DFT results

crystal; symmetry; method; result
ScTaVO₆; P4₂nm, #102; r2SCAN+U; "O 2p orbital occupancy per atom 4.9; occupied O 2p band centre relative to the VBM -3.40 eV"
MnAm(SeO₃)₂Cl; P1̄, #2; r2SCAN+U; magnetic moment per atom 1.00 μ_B/atom
Pd6AuZn2; P42/mnm; r2SCAN meta-GGA; formation energy per atom -0.32 eV/atom
Rb₂NbBr₆; I4/mmm, #139; HSE06 hybrid DFT; calculated energy gap 1.45 eV